DFT results

* monolayer PtTe2 on Co(0001): r2SCAN+rVV10 unrelaxed separation energy per unit area 1.50 J/m², interfacial spacing 2.40 Å, contact work function 5.24 eV, VL shift on addition of the two-dimensional layer -0.565 eV
* orthorhombic BaZnF4 (110)/tetragonal SnO2 (101) stack: r2SCAN+rVV10 interfacial work of separation 1.44 J/m², shortest nearest-neighbour distance across the interface 1.91 Å, interface dipole potential step ΔV -0.768 eV
* zinc-blende BeTe (110)/tetragonal BaCu2O2 (100) stack: r2SCAN+rVV10 interfacial work of separation 0.375 J/m², shortest nearest-neighbour distance across the interface 2.37 Å, interface dipole potential step ΔV 0.395 eV
* α-W (110)/M-LiTa3O8 (110) stack: r2SCAN+rVV10 (remark: this method failed a lab check: work of separation) interfacial work of separation 1.71 J/m²
* Zn3TeS2 in Cc: r2SCAN volume 22.3 Å³ per atom
* scheelite-type SrZnF4 (001) with a rhombohedral NaTmS2 (10-14) overlayer: r2SCAN+rVV10 with HSE06 band edges (remark: 4f levels left out) valence band offset Ev(NaTmS2) − Ev(SrZnF4) 3.74 eV, conduction band offset Ec(NaTmS2) − Ec(SrZnF4) -0.749 eV
* Co21Ga2B6 in Fm-3m: r2SCAN volume 9.7 Å³ per atom
* cubic SrF2 (111)/cubic C (110) stack: r2SCAN+rVV10 shortest nearest-neighbour distance across the interface 1.45 Å, interface dipole potential step ΔV -1.10 eV
* B3LaO6 in P21/c: HSE06 computed minimum direct band gap 6.93 eV, computed Eg^SOC 6.94 eV
* fcc Au (111)/trigonal AgScSe2 (10-10) Schottky contact: r2SCAN+rVV10 with HSE06 band edges (remark: this method failed a lab check: a barrier's change between two metals on one substrate) n-type Schottky barrier height 0.873 eV, p-type Schottky barrier height 0.478 eV
* Pm-3m BaZrO3(100) on F-43m AlSb(110): r2SCAN+rVV10 with HSE06 band edges valence band offset Ev(BaZrO3) − Ev(AlSb) -3.50 eV, conduction band offset Ec(BaZrO3) − Ec(AlSb) -0.370 eV
* cubic BeSe (110) with a spinel ZnRh2O4 (110) overlayer: r2SCAN+rVV10 with HSE06 band edges valence band offset Ev(ZnRh2O4) − Ev(BeSe) -0.611 eV, conduction band offset Ec(ZnRh2O4) − Ec(BeSe) -1.01 eV
* Fm-3m TiN(100) on P-3m1 TiS2(0001): r2SCAN+rVV10 with HSE06 band edges (remark: this method failed a lab check: a barrier's change between two metals on one substrate) n-type Schottky barrier height 0.242 eV, p-type Schottky barrier height 0.373 eV
* pyrite-type PtAs2 (100)/orthorhombic Ba3P4 (100) stack, lattice match 2: r2SCAN+rVV10 shortest nearest-neighbour distance across the interface 2.38 Å
* orthorhombic NiSi (111)/monoclinic Al2Ge2O7 (100) Schottky contact: r2SCAN+rVV10 with HSE06 band edges (remark: this method failed a lab check: a barrier's change between two metals on one substrate) n-type Schottky barrier height 2.52 eV, p-type Schottky barrier height 3.14 eV
* I222 Ag2BaSnSe4(001) on Fd-3m C(110): r2SCAN+rVV10 shortest nearest-neighbour distance across the interface 2.02 Å